DFT results

At the r2SCAN meta-GGA level, a neutral Ni vacancy in Hf3NiPt2AlSnSb in Imm2 shows a total magnetic moment change ΔM upon vacancy formation of 0.00 Bohr magnetons.